Simulation summary

AlSbP2Br2 (P2/m) (2 GPa) was studied in DFT (PBEsol), where its atomic volume equals 22 Å3/atom.